Simulation summary

Ba3P [R-3m] was studied in r2SCAN+rVV10, where its nearest neighbours (Ba–P) equals 3.17 Å and its nearest neighbours (Ba–Ba) equals 4.33 Å. Within r²SCAN, LaRhP [P63/mmc, #194] is found to have a nearest neighbours (Rh–P) of 2.38 Å and a nearest neighbours (La–Rh) of 3.18 Å. NaMgPdCl6 [C2/c, #15] was studied in r²SCAN, where its nearest neighbours (Pd–Cl) equals 2.32 Å, its nearest neighbours (Mg–Cl) equals 2.46 Å and its nearest neighbours (Na–Cl) equals 2.78 Å. KSbSiS4 [P21/c] was studied in r2SCAN+rVV10, where its nearest neighbours (Si–S) equals 2.08 Å, its nearest neighbours (Sb–S) equals 2.53 Å and its nearest neighbours (K–S) equals 3.19 Å. Within r²SCAN, Na2CeInS4 [P2/m, #10] is found to have a nearest neighbours (In–S) of 2.70 Å, a nearest neighbours (Ce–S) of 2.82 Å and a nearest neighbours (Na–S) of 2.86 Å. Hf3O3N2 [Cmc21, #36] was studied in r²SCAN, where its nearest neighbours (Hf–N) equals 2.03 Å and its nearest neighbours (Hf–O) equals 2.03 Å. ordered SrHf0.5Ti0.5O3 [Fm-3m, #225] was studied in r²SCAN, where its nearest neighbours (Ti–O) equals 1.95 Å, its nearest neighbours (Hf–O) equals 2.06 Å and its nearest neighbours (Sr–O) equals 2.84 Å. CuCr2O6 [P-1, #2] was studied in r2SCAN+U, where its nearest neighbours (Cr–O) equals 1.61 Å and its nearest neighbours (Cu–O) equals 1.92 Å. Within r²SCAN, Sr2Zn3In [Fmmm, #69] is found to have a nearest neighbours (Zn–Zn) of 2.60 Å, a nearest neighbours (Zn–In) of 2.72 Å, a nearest neighbours (Sr–Zn) of 3.33 Å and a nearest neighbours (Sr–In) of 3.44 Å. Within r2SCAN+U, MgV2O4 [P1, #1] is found to have a nearest neighbours (V–O) of 1.90 Å and a nearest neighbours (Mg–O) of 1.94 Å. Within r2SCAN+rVV10, Ba2MnS4 [I4/mmm] is found to have a nearest neighbours (Mn–S) of 2.36 Å and a nearest neighbours (Ba–S) of 3.12 Å. Within r²SCAN, Ba3Au4Ga2 [C2/m, #12] is found to have a nearest neighbours (Au–Ga) of 2.60 Å and a nearest neighbours (Ba–Au) of 3.41 Å. Cs3UPu2Se6 [C2/m] was studied in r2SCAN+rVV10, where its nearest neighbours (U–Se) equals 2.94 Å, its nearest neighbours (Pu–Se) equals 2.95 Å and its nearest neighbours (Cs–Se) equals 3.59 Å. K2CoCl4 [P21/m] was studied in r2SCAN+U+rVV10, where its nearest neighbours (Co–Cl) equals 2.26 Å and its nearest neighbours (K–Cl) equals 3.07 Å. Ba6P3N [R-3, #148] was studied in r2SCAN+rVV10, where its nearest neighbours (Ba–N) equals 2.75 Å and its nearest neighbours (Ba–P) equals 3.15 Å. Within r2SCAN+rVV10, Li2TlPdBr6 [P-1, #2] is found to have a nearest neighbours (Pd–Br) of 2.49 Å, a nearest neighbours (Li–Br) of 2.61 Å and a nearest neighbours (Tl–Br) of 3.20 Å.